yttrium chromium aluminum silicide Y3CrAl3Si2 [P-62m, #189] / r²SCAN with spin–orbit coupling / orbital moments (spins along c, Y) -0.002 μB / orbital moments (spins along c, Cr) -0.014 μB / orbital moments (spins along b, Y) -0.003 μB / orbital moments (spins along b, Cr) -0.009 μB
Pd12PtCu3 intermetallic [P4/mmm, #123] / r²SCAN with spin–orbit coupling / orbital moments (spins along c, Pt) 0.099 μB / orbital moments (spins along a, Pt) 0.197 μB
calcium manganese boride CaMnB4 [Pbam, #55] / r²SCAN with spin–orbit coupling / orbital moments (spins along a, Mn) -0.003 μB / orbital moments (spins along b, Mn) -0.003 μB
Mn2NiPd5 intermetallic [I4/mmm, #139] / r²SCAN with spin–orbit coupling / orbital moments (spins along c, Mn) 0.012 μB / orbital moments (spins along a, Mn) 0.011 μB
lithium manganese tantalum oxide Li3MnTaO6 [C2, #5] / r²SCAN with spin–orbit coupling / orbital moments (spins along [104], Mn) -0.013 μB / orbital moments (spins along b, Mn) -0.017 μB
hafnium zirconium iron silicide Hf2ZrFe4Si4 [Immm, #71] / r²SCAN with spin–orbit coupling / orbital moments (spins along b, Fe) 0.077 μB
SrVRh2 intermetallic [P4/mmm, #123] / r²SCAN with spin–orbit coupling / orbital moments (spins along c, Sr) -0.001 μB / orbital moments (spins along c, V) -0.022 μB / orbital moments (spins along c, Rh) 0.011 μB / orbital moments (spins along a, Sr) -0.002 μB / orbital moments (spins along a, V) 0.012 μB
Zr2FeIr intermetallic [P4/mmm, #123] / r²SCAN with spin–orbit coupling / orbital moments (spins along c, Fe) 0.028 μB / orbital moments (spins along a, Fe) 0.023 μB
MnRhP [Pnma] / r²SCAN with spin–orbit coupling / orbital moments (spins along b, Mn) 0.014 μB / orbital moments (spins along a, Mn) 0.018 μB / orbital moments (spins along a, Rh) 0.011 μB
vanadium iron phosphide V5Fe4P4 [I4/m, #87] / r²SCAN with spin–orbit coupling / orbital moments (spins along c, Fe) 0.052 μB / orbital moments (spins along a, Fe) 0.048 μB
magnesium manganese selenide MgMnSe2 [R3m, #160] / r²SCAN with spin–orbit coupling / orbital moments (spins along b, Mn) 0.013 μB / orbital moments (spins along [1 0.50 0.46], Mn) 0.012 μB
rubidium chromium selenide RbCr3Se3 [P63/m, #176] / r²SCAN with spin–orbit coupling / orbital moments (spins along c, Se) 0.004 μB